Calculations on an O atom (neighbours Ga at 1.82 Å (which has 4 O), In at 2.19 Å (5 O), In at 2.22 Å (5 O)) in InGaZnO4 (amorphous, low density, 4.75 g/cm³) (quenched structure 4, no defects) with HSE06 ΔSCF on r²SCAN geometries (remark: not checked against measurements; a learned potential made the glass) yield a core-level O 1s binding-energy shift (relative to its element's mean in the defect-free film) of -0.58 eV.
With r²SCAN ΔSCF, we obtain for the Hf_{Si}-C_{Si} complex in low quartz (silica) (charge 0, atom: O with 1 C at 1.36 Å and 1 Hf at 1.96 Å, 1.4 Å from the defect) (remark: such values missed their lab check) a core-level O 1s binding-energy shift (relative to the perfect crystal) of -0.43 eV, an initial-state part of the O 1s shift (relative to the perfect crystal) of 0.12 eV and a final-state (screening) part of the O 1s shift (relative to the perfect crystal) of -0.55 eV.
Calculations on an O atom (bonded to H and C, and to Hf of the surface; donating an H bond to O) of intact adsorbed MeOH on am-HfO2 with a surface OH concentration of 6.7 per nm² (0.84 nm⁻² coverage) with HSE06 ΔSCF on r²SCAN+rVV10 geometries (remark: not checked against measurements; one small patch, and a learned potential made the glass) yield a core-level O 1s binding-energy shift (relative to O bonded to H and C in gaseous MeOH) of -1.41 eV.